Calculated properties

sphalerite-type CdSe(110) surface, 10.9 Å film / DFT-PBE / electron affinity: 4.5 eV; vs observed: CdSe (hexagonal, P63mc): electron affinity = 4.95 eV
HgReO3 in Pm-3m / DFT-PBE / lattice constant a: 3.947 Å / density: 11.74 g/cm³ / mean distance to the nearest neighbour: 2.137 Å / mean distance from Re to its 6 nearest neighbours: 1.973 Å
MgZn3O4 in Pm-3m / DFT-PBE / static dielectric constant: 23
BNbO4(110) surface in I41/amd, 8.8 Å film / DFT-PBEsol / surface energy: 1.5 J/m2
antifluorite Mg2Sn(111) surface in Fm-3m, 15.7 Å film / DFT (LDA) / ionization energy: 3.6 eV
TaNbC2 in P3m1, neutral Ta vacancy (V_{Ta}), 36-atom cell, from the pure elements / DFT-PBE / formation energy: 4.8 eV
rutile MoO2(001) surface, 8.0 Å film / DFT-PBE (remark: doubtful: the cells may differ in a second way, such as a distortion that only some of them made, so their differences needn't come from the stated change) / mean distance to the nearest neighbour: 1.917 Å / shortest distance between two atoms: 1.890 Å
Sn2SSe(100) surface in Pmn21, 6.2 Å film / DFT-PBEsol (remark: doubtful: it includes the strain energy of another functional's geometry) / surface energy: 0.5 J/m2
Ga4Al2Sb3As3(010) surface in Cm, 6.3 Å film / DFT-PBEsol / ionization energy: 4.9 eV
Cd7S5Te2 in Cm / DFT (LDA) / lattice constant a: 7.260 Å / lattice constant b: 4.192 Å / lattice constant c: 24.24 Å
CrSi in P213 / DFT-PBE / formation energy: -0.3 eV/atom; vs observed: formation enthalpy = -15 kcal/mol (298 K)
HfTiCu2Ge2 in I4mm, (100) surface, 3.7 Å film / DFT-PBEsol / work function: 4.2 eV